extra O atom at an interstitial site near the amorphous Al₂O₃/amorphous InGaZnO₄ interface, 1.5 Å into the amorphous InGaZnO4 from interface 2, bonded to 1 In + 2 O at charge +2, bonded to 1 Al + 1 Ga + 1 In + 1 Zn at charge -2; HSE06 hybrid DFT (remark: one site in one model; the glass itself may hold the carrier; not converged with the cell's size; this method missed its lab check); thermodynamic transition level ε(+2/+1) relative to the valence band maximum of amorphous InGaZnO₄ 0.65 eV; thermodynamic transition level (+2/+1), energy below the conduction band minimum of amorphous InGaZnO₄ 1.98 eV; thermodynamic transition level ε(+2/+1) relative to the valence band maximum of amorphous Al₂O₃ 0.53 eV; thermodynamic transition level (+2/+1), energy below the conduction band minimum of amorphous Al₂O₃ 4.91 eV
O vacancy with added N near the amorphous SiO₂/amorphous InGaZnO₄ interface (model 2), at a depth of 2.3 Å in amorphous InGaZnO₄ from interface 1; HISS (remark: one site in one model; a metastable level in HSE06; the glass itself may hold the carrier; a nearby site is lower; a lower state of another sort isn't counted; includes a wider rearrangement of the stack; an unsure charge correction; the same calculation in HSE06 missed its lab check); thermodynamic transition level ε(+4/+3) relative to the valence band maximum of amorphous InGaZnO₄ 2.80 eV
V_O–Al complex (2 Al in place of 2 Hf adjacent to the vacancy) near the HfO₂/InGaZnO₄ interface (both amorphous), at a depth of 5.7 Å in amorphous HfO₂ from interface 1; HSE06 hybrid DFT (remark: one site in one model; a metastable level; the defect moves or rebonds away from this site; includes a wider rearrangement of the stack; involves a charge at which the stack's own anions bond to each other; this method missed its lab check); thermodynamic transition level ε(+3/+2) relative to the valence band maximum of amorphous InGaZnO₄ 1.95 eV